Computed values

| formula | symmetry | system | functional | remark | result |
|---|---|---|---|---|---|
| gas-phase reaction YCp3 + NH3 → YCp2(NH2) + CpH | - | - | PBE0-D3(BJ) | not checked against measurements; the saddle lies below the separated products; the barrier from the reactants' complex may be much higher | activation enthalpy at 298 K (one step, from separated reactants) 54.9 kJ/mol; activation entropy at 298 K and 1 bar (one step, from separated reactants) -134 J/(mol K) |
| amorphous InGaZnO4 of low density (5.24 g/cm³) | - | O atom (neighbours Ga at 1.82 Å (which has 4 O), Zn at 2.03 Å (3 O), In at 2.12 Å (5 O); 3.04 Å from the defect) at an O vacancy (charge +1; the missing O was bonded to 1 Ga and 2 Zn; nearest metals Ga at 1.5 Å, Zn at 1.8 Å, Zn at 2.1 Å, Zn at 3.4 Å and Ga at 3.6 Å) | r2SCAN | not checked against measurements; a learned potential made the glass; this form is never the stable one in HSE06 | isotropic ¹⁷O hyperfine coupling -83.0 MHz; principal ¹⁷O hyperfine value (smallest in size) -72.0 MHz; principal ¹⁷O hyperfine value (middle in size) -72.0 MHz; principal ¹⁷O hyperfine value (largest in size) -105 MHz |
| Ruddlesden-Popper Sr5Ti4O13 | - | (001) film at -3% biaxial strain, space group Ccce, the ideal Ruddlesden-Popper cell's axes a ≤ b | PBEsol on r2SCAN+rVV10 geometries | this method missed its lab check | optical permittivity along a 5.95; optical permittivity along b 5.95; optical permittivity along c 5.57 |
| rutile GeO2 | P42/mnm | C on O's site, neutral, 1e20 defects/cm³ | HSE06 (partly with r2SCAN force constants) + T-matrix and Boltzmann transport | the same calculation in r2SCAN missed its lab check; the change in the bonds probably reaches beyond the atoms calculated | mean phonon-defect scattering rate from the force-constant change alone (1.5 THz) 0.27 ns⁻¹; mean phonon-defect scattering rate from the force-constant change alone (2 THz) 0.90 ns⁻¹; mean phonon-defect scattering rate from the force-constant change alone (3 THz) 6.6 ns⁻¹; mean phonon-defect scattering rate from the force-constant change alone (4 THz) 41 ns⁻¹; mean phonon-defect scattering rate from the force-constant change alone (6 THz) 48 ns⁻¹; mean phonon-defect scattering rate from the force-constant change alone (8 THz) 28 ns⁻¹ |
| Mo(110), with half a layer of O in threefold hollows (2×1), after adsorbing 3.6 Cl per nm² | - | 1.12 nm² cell | rev-vdW-DF2//r2SCAN+rVV10 | a rebuilt layer, which a real surface needn't reach; r2SCAN+rVV10 missed its lab check on level shifts | work function 5.38 eV; change in work function from the unmodified surface 0.05 eV |
| surface reaction Al(CH₃)₂Cl_ads → Al(CH₃)₂_ads + Cl_ads on single-crystal Cu(111) | - | - | harmonic transition-state theory on rev-vdW-DF2 | this method missed its lab check on barriers | log10 of the forward rate constant in s⁻¹ (200 °C) 10.7; log10 of the forward rate constant in s⁻¹ (300 °C) 11.2; log10 of the forward rate constant in s⁻¹ (400 °C) 11.6; log10 of the backward rate constant in s⁻¹ (300 °C, per site at unit coverages) 12.1; log10 of the reaction probability per collision from the gas (300 °C) 0.0 |
| extra O atom at an interstitial site near the amorphous HfO₂/amorphous SiO₂ interface | - | 2.2 Å into the amorphous SiO2 from interface 2, bonded to 1 O + 1 Si at charge 0, bonded to 1 Hf + 1 Si at charge -2 | r2SCAN | one site in one model; shallow levels aren't counted; includes a wider rearrangement of the stack | stable charge with the Fermi level at the VBM of amorphous HfO2 0.00 e; stable charge with the Fermi level at the CBM of amorphous HfO2 -2 e |
| the reaction cyclo[CCHCHCHCH]* → cyclo[CCCHCHCH]* + H* on Al/Ni-terminated NiAl(110) | - | - | rev-vdW-DF2 | - | C-H distance in the transition state (breaking bond) 1.69 Å; magnitude of the transition state's imaginary frequency (rigid slab) 724 cm-1; net Bader charge on the adsorbate in the transition state -1.49 e; zero-point correction to the forward barrier -0.13 eV |
| NH₃ adsorbed on the Ni/Si termination of NiSi(111) | - | - | detailed balance with unit sticking on RPBE//rev-vdW-DF2 | the same calculation in rev-vdW-DF2 missed its lab check on binding energies | log10 of the desorption rate constant in s⁻¹ (200 °C) 8.9; log10 of the desorption rate constant in s⁻¹ (300 °C) 10.0; log10 of the desorption rate constant in s⁻¹ (400 °C) 10.8 |
| a shorted capacitor of polar (Pca21) Hf0.5Zr0.5O2 (111) between Ru(0001) electrodes | - | 6 cation planes thick, ordered alloy, hcp Ru strained to fit the film, abrupt single-domain model, polarization counted from cubic fluorite, with Al in place of all the outermost cations and 1/2 O removed for each outermost cation at its top interface | RPBE on r2SCAN+rVV10 geometries | not checked against measurements | difference between the polarities in the two interfaces' mean electron barrier (polarized up minus down) -0.13 eV; energy difference between the polarities (polarized up minus down) 0.09 J/m² |
| a-TiO₂ slab with 4.1 surface OH per nm² | - | bis(ethylcyclopentadienyl)ruthenium adsorbed on a full inhibitor layer of (dimethylamino)trimethylsilane (bound by SiMe3(NMe2) + H* → SiC3H9* + C2H7N; 3.4 per nm²), less one molecule per cell,, 1.46 nm² surface unit cell | r2SCAN+rVV10 | not checked against measurements; one patch of a glass that a learned potential made | molecular adsorption energy (negative if bound) -0.96 eV |
| diamond cubic Si | Fd-3m | interstitial Y, charge +1, spin 1, about C3v symmetry, nucleus: Si with 4 Si at 2.33 to 2.50 Å and 1 Y at 2.87 Å, 2.87 Å from the atom with the most spin, mean of 3 alike | DD-PBE0 on HSE06 geometries | the ground state is unsure | net spin on the atom (in its Voronoi cell) 0.107 electrons |
| β-silicon nitride | - | substitutional C on the Si site | r2SCAN | - | unpaired electrons (charge +1) 1; unpaired electrons (charge 0) 0.0; unpaired electrons (charge -1) 1; unpaired electrons (charge -2) 0.0; local moment on the C atom (charge -1, in its PAW sphere) 0.46 μB |
| the reaction 3 Rh(CH2CHCH2)(CO)2(g) + 4 SiH3CH3(g) → Rh3Si4(s) + 13/3 CH3CHCH2(g) + 6 CO(g) + 13/2 H2(g) | - | - | ωB97M-V with measured sublimation enthalpies and rev-vdW-DF2's formation energy of the solid | this method missed its lab check | reaction enthalpy at 298 K -4.09 eV |
| 4H-silicon carbide | P6₃mc | substitutional Ti on the Si site, at a cubic (k) Si lattice site, total spin moment 0 μB in the 0 charge state and 1 μB in the -1 charge state | HISS + one-dimensional multiphonon theory with HSE06 coupling | such values missed their lab check badly, and real capture can be far faster | direct multiphonon capture cross-section at 300 K (electron capture at charge 0) 5.9e-17 cm² |
| monoclinic zirconia | P2₁/c | substitutional S on the O site, on O bonded to 3 Zr at 2.09 Å on average, magnetization 1 μB per cell at charge +1 and 0 μB per cell at charge 0 | HSE06 | it has rearranged away from the named sites; one charge is never the lowest (negative U); such energies were too low in their lab check | vertical emission energy if radiative (electron capture at charge +1) 2.24 eV; vertical photoionization energy (electron release from charge 0) 4.72 eV |
| the gas-phase reaction Si(OCH3)3(CH2CH2CH3) + Si(OH)(NH2)3 → Si(NH2)3(OSi(OCH3)2(CH2CH2CH3)) + CH3OH | - | second reactant: a molecular model of a silanol on nitride; surface modeled: silicon nitride | transition-state theory with Eckart tunneling on PBE0-D3(BJ)//ωB97X-D3(BJ) | not checked against measurements | log10 of the rate constant in cm³ molecule⁻¹ s⁻¹ (100 °C, high-pressure limit) -27.3; log10 of the rate constant in cm³ molecule⁻¹ s⁻¹ (200 °C, high-pressure limit) -25.3; log10 of the rate constant in cm³ molecule⁻¹ s⁻¹ (300 °C, high-pressure limit) -23.9; log10 of the rate constant in cm³ molecule⁻¹ s⁻¹ (400 °C, high-pressure limit) -22.9 |
| the reaction CH2NH2* → CH2NH* + H* on Mo/Si-terminated tetragonal MoSi2(110) | - | - | r2SCAN+rVV10//rev-vdW-DF2 | not checked against measurements | reaction energy (each species adsorbed separately) -0.51 eV |
| aqueous conversion of [In(NH2OH)(OH)(H2O)4]²⁺ (octahedral, singlet, ligand bound by 1 O on N, protonated at amine N) to [In(NH2OH)(OH)(H2O)5]²⁺ (pentagonal bipyramidal, singlet, ligand bound by 1 O on N, protonated at amine N) | - | balanced by liquid water; ligand, in any protonation state: hydroxylamine | ωB97M-V/SMD//B3LYP-D4 with 12 explicit outer waters and a learned potential's vibrations | not checked against measurements; unsure by about 10 kJ/mol | standard Gibbs energy change at 25 °C 27.0 kJ/mol |
| Ni | Fm-3m | interstitial He, ferromagnetic, most stable site, He next to 4 Ni, He taken from He gas | r2SCAN on rescaled RPBE geometries | not checked against measurements; this functional tends to overestimate metals' moments | solution energy (without zero-point energy) 4.75 eV; solution energy (with zero-point energy from RPBE) 4.83 eV |
| gas-phase abstraction Ru(chd)(CO)3 + NH2 → Ru(cyclo[CH2CHCHCHCHCH])(CO)3 + NH3 | - | chd: 1,3-cyclohexadiene | ωB97X-D3(BJ) | - | Hirshfeld charge on the Ru in the first product 0.27 e; N-H distance (new bond in the second product) 1.01 Å; N-H Mayer bond order (new bond in the second product) 1.00; Hirshfeld charge on the N in the second product -0.33 e |
| F* + H₂* → H* + HF* on Ir(111) | - | - | r2SCAN+rVV10//rev-vdW-DF2 | not checked against measurements | reaction energy (each species adsorbed separately) -0.95 eV |
| C at the coincidence interface of Mo(110) with Si-terminated 3C-SiC(111) | - | one solute atom per 0.84 nm², matched at 6:5 surface cells, rotated by 19.5°, SiC strained by 2.3% and 0.2% | PBEsol | not checked against measurements; an idealized interface, with no sites tried inside the SiC | segregation energy from an interstitial site in bulk Mo (negative if bound) (most stable site) -1.55 eV |
| O vacancy near the amorphous La₂O₃/amorphous SiO₂ interface | - | 1.8 Å into the amorphous La2O3 from interface 1, total charge 0, reaction: the O vacancy + H2 → 2 H on its cations | HISS | one path at one site in one model; a lower spin state wasn't relaxed; not checked against measurements | energy of the transition state relative to the neutral site alone and H2 in the gas 0.47 eV |